First-principles data

crystal & space group & case & functional & remark & isotropic part of the fluorine-19 hyperfine coupling [MHz] & axial component b of the fluorine-19 hyperfine interaction (A∥ = a_iso + 2b) [MHz] \\
\hline
HfO2 (hafnium oxide) & Pca2_1, no. 29 & F(O)–F(O) pair, charge -1, spin 1/2, on the O site with 3 Hf at a mean 2.10 Å and the O site with 4 Hf at a mean 2.18 Å, about C1 symmetry, nucleus: F with 3 Hf at 2.19 to 2.35 Å, 1 F at 2.24 Å and 3 O at 2.40 to 2.47 Å, part of the defect, 5.13 Å from the atom with the most spin & HSE06 & this charge is never the stable one; the electron may be partly the host's own; in a test radical the isotropic part was over 25% off the all-electron value & -0.55 & -0.75 \\
4H-silicon carbide & - & F(i)–P(Si) pair, 4H polytype, charge +1, spin 1/2, on the quasi-cubic site of Si, about C1 symmetry, nucleus: F with 1 Si at 1.64 Å, part of the defect, 2.02 Å from the atom with the most spin & HSE06 & this charge is never the stable one; in a test radical the isotropic part was over 25% off the all-electron value & 705 & 152 \\